{"compound": "wurtzite AlN", "space_group": "P6_3mc", "system": "Y_{Al}-Ca_{Al} pair, charge +1, spin 1, about Cs symmetry, nucleus: Al with 4 N at 1.85 to 1.95 Å, 1.95 Å from the atom with the most spin, mean of 2 alike", "method": "r²SCAN on HSE06 geometries", "e²qQ/h of ²⁷Al [MHz]": 8.92, "N↑ − N↓ in the atom's Voronoi cell [electrons]": -0.002}